Computed values

Compound; Symmetry; System; Method; Remark; Result
Zr4PtGa (100) surface; I422; 10.0 Å thick; DFT-HSE06; -; average DOS within approximately ±0.2 eV of the Fermi level 0.893 states/eV per atom
EuCrO3; Pnma; (001) surface, 8.0 Å film; DFT-PBEsol; "not the ground state; doubtful: a label or description may not fit the structure that was computed"; average DOS within approximately ±0.2 eV of the Fermi level 1.192 states/eV per atom
CuGe (11-20) surface; P6_3/mmc; 11.3 Å thick; DFT-HSE06; -; average DOS within approximately ±0.2 eV of the Fermi level 0.313 states/eV per atom
MgV4AlC2 (11-20) surface; P-6m2; 5.8 Å thick; DFT-HSE06; -; average DOS within approximately ±0.2 eV of the Fermi level 0.399 states/eV per atom
Co2Si3; P-3m1; (0001) surface, 18.5 Å film; PBEsol+SOC; -; "average DOS within approximately ±0.2 eV of the Fermi level 0.384 states/eV per atom; maximum local spin moment 0.369 Bohr magnetons; max. abs. orbital moment on a single atom 0.007 Bohr magnetons"
ScFe4As2 (100) surface; P4_2/mnm; 10.4 Å thick; DFT-HSE06; -; "average DOS within approximately ±0.2 eV of the Fermi level 0.284 states/eV per atom; electron spin polarization in an energy window around E_F -36.76 %; maximum local spin moment 3.009 Bohr magnetons"
SrRuPF; P4/nmm; (100) surface, 14.0 Å film; DFT-HSE06; -; average DOS within approximately ±0.2 eV of the Fermi level 0.138 states/eV per atom
Y3ScIr4 (110) surface; P4/mmm; 6.9 Å thick; DFT-PBEsol; doubtful; average DOS within approximately ±0.2 eV of the Fermi level 0.678 states/eV per atom
LaAg4Al2 (100) surface; I4/mmm; 10.4 Å thick; DFT-HSE06; doubtful; average DOS within approximately ±0.2 eV of the Fermi level 0.406 states/eV per atom
YNi2CuGa4; R-3m; (11-20) surface, 10.1 Å film; DFT-HSE06; -; average DOS within approximately ±0.2 eV of the Fermi level 0.324 states/eV per atom
NbNiAs (001) surface; Pnma; 3.6 Å thick; BLYP; -; average DOS within approximately ±0.2 eV of the Fermi level 1.044 states/eV per atom
La2Ru2Al (100) surface; Immm; 6.0 Å thick; r2SCAN+SOC; doubtful; average DOS within approximately ±0.2 eV of the Fermi level 0.638 states/eV per atom
LaNiGe2; Pnma; (010) surface, 10.5 Å film; DFT-PBEsol; -; average DOS within approximately ±0.2 eV of the Fermi level 0.569 states/eV per atom
Mg3Hf2 (11-20) surface; R-3m; 11.1 Å thick; DFT-PBEsol; -; average DOS within approximately ±0.2 eV of the Fermi level 0.711 states/eV per atom
mitrofanovite Pt3Te4; R-3m; -; MS-B86bl; -; average DOS within approximately ±0.2 eV of the Fermi level 0.310 states/eV per atom
YZr4Ru5; P4/mmm; -; DFT-PBEsol; -; average DOS within approximately ±0.2 eV of the Fermi level 0.292 states/eV per atom
Ni2Sn3 (0001) surface; P6_3/mmc; 12.4 Å thick; TASK; doubtful; average DOS within approximately ±0.2 eV of the Fermi level 0.432 states/eV per atom
PdWP2; P6_3/mmc; -; DFT-PBEsol; doubtful; average DOS within approximately ±0.2 eV of the Fermi level 0.269 states/eV per atom
PdAuSb2; P-3m1; (10-10) surface, 14.7 Å film; LDA+SOC; -; average DOS within approximately ±0.2 eV of the Fermi level 0.466 states/eV per atom
Sn2Te3; R-3m; sheet, 2 layers; r2SCAN+rVV10+SOC; doubtful; average DOS within approximately ±0.2 eV of the Fermi level 0.485 states/eV per atom
1T-Ta2CS2; P-3m1; -; HSE06+D3(BJ); -; average DOS within approximately ±0.2 eV of the Fermi level 0.227 states/eV per atom
Ti2NbIn (001) surface; Cmcm; 7.1 Å thick; AM05; -; average DOS within approximately ±0.2 eV of the Fermi level 1.495 states/eV per atom
Sr3PdSn3Bi2 (10-10) surface; P-62m; 7.1 Å thick; r2SCAN+SOC; -; average DOS within approximately ±0.2 eV of the Fermi level 0.253 states/eV per atom
RhCo2; P4/nmm; (101) surface, 10.0 Å film; optPBE-vdW; -; "average DOS within approximately ±0.2 eV of the Fermi level 1.442 states/eV per atom; electron spin polarization in an energy window around E_F -33.17 %; maximum local spin moment 1.811 Bohr magnetons"
Mg2TiAu3; P4/mmm; -; TM; -; "average DOS within approximately ±0.2 eV of the Fermi level 0.507 states/eV per atom; electron spin polarization in an energy window around E_F 16.95 %; maximum local spin moment 0.662 Bohr magnetons"
Ta2AuAl; P4/mmm; -; DFT-r2SCAN; -; "average DOS within approximately ±0.2 eV of the Fermi level 0.506 states/eV per atom; mean Fermi speed 4.219 10⁵ m/s"
HfPtSe3Te; C2/m; sheet, 2 layers; MS-B86bl; -; average DOS within approximately ±0.2 eV of the Fermi level 0.201 states/eV per atom
BaRuP; P4/nmm; (101) surface, 3.7 Å film; optB88-vdW; -; average DOS within approximately ±0.2 eV of the Fermi level 1.115 states/eV per atom
CuAs2Se; P3m1; -; DFT (LDA); -; "average DOS within approximately ±0.2 eV of the Fermi level 0.410 states/eV per atom; mean Fermi speed 5.544 10⁵ m/s; G_H 27.81 GPa; aggregate Young's modulus Y (VRH) 72.82 GPa; c11 106.7 GPa; c12 43.71 GPa"
TiRu4Ge3 (100) surface; I4/mmm; 10.6 Å thick; DFT-r2SCAN; doubtful; average DOS within approximately ±0.2 eV of the Fermi level 0.466 states/eV per atom
BaPtAl2 (11-20) surface; R3m; 10.9 Å thick; rev-vdW-DF2; doubtful; average DOS within approximately ±0.2 eV of the Fermi level 0.584 states/eV per atom
SrAu3Sn2; C2/m; (110) surface, 9.2 Å film; DFT (LDA); -; average DOS within approximately ±0.2 eV of the Fermi level 0.333 states/eV per atom